Computed values

At the r2SCAN level, Sr2Te3O8 (C2/c) shows a C46 of 0.6 GPa.
According to r2SCAN, monoclinic Ti8C4O3 (C2/m) has a C44 of 124 GPa, a C55 of 142 GPa, a C66 of 142 GPa, a C15 of 3.8 GPa, a C25 of 0.5 GPa and a C35 of 7.7 GPa.
According to r2SCAN, tetragonal AuPdTi4 (P4/mmm) has a C11 of 227 GPa, a C12 of 93.8 GPa, a C13 of 134 GPa, a C33 of 159 GPa, a C44 of 89.9 GPa and a C66 of 60.4 GPa.
According to r2SCAN, VRh4Pt2 (C2/m) has a C44 of 174 GPa, a C55 of 133 GPa, a C66 of 178 GPa, a C15 of -34.0 GPa, a C25 of -2.9 GPa and a C35 of 36.7 GPa.
At the r2SCAN+rVV10 level, Sn2GeTe3 (P-3m1) shows a C11 of 95.6 GPa, a C12 of 17.6 GPa, a C13 of 35.4 GPa, a C33 of 79.5 GPa, a C44 of 56.7 GPa and a C14 of 24.5 GPa.
According to r2SCAN, tetragonal AlIr3V2 (P4/mmm) has a C11 of 504 GPa, a C12 of 92.1 GPa, a C13 of 195 GPa, a C33 of 389 GPa, a C44 of 159 GPa and a C66 of 106 GPa.
According to r2SCAN+U, triclinic Mn12O7F17 (P1) has a C11 of 135 GPa, a C12 of 89.3 GPa, a C13 of 89.4 GPa, a C22 of 139 GPa, a C23 of 68.5 GPa and a C33 of 178 GPa.
At the r2SCAN level, CoTe2 (Pa-3) shows a C11 of 140 GPa, a C12 of 37.0 GPa and a C44 of 48.7 GPa.
According to r2SCAN, monoclinic Sc4YLa3O12 (Pm) has a C44 of 99.6 GPa, a C55 of 83.2 GPa, a C66 of 87.1 GPa, a C15 of 6.7 GPa, a C25 of -0.9 GPa and a C35 of 1.3 GPa.
At the r2SCAN level, cubic AgNi6Y12 (Im-3) shows a C11 of 82.9 GPa, a C12 of 41.7 GPa and a C44 of 22.2 GPa.
At the r2SCAN level, RbCuPdSe5 (P21/m) shows a C46 of 3.4 GPa.
At the r2SCAN level, monoclinic tantalum oxide nitride (TaON) (C2/m) shows a C11 of 364 GPa, a C12 of 186 GPa, a C13 of 149 GPa, a C22 of 417 GPa, a C23 of 124 GPa and a C33 of 463 GPa.